Computed values

r2SCAN gives orthorhombic InTiF5 in Imm2, #44 (remark: doubtful) an electron effective mass m* of 3.47 mₑ.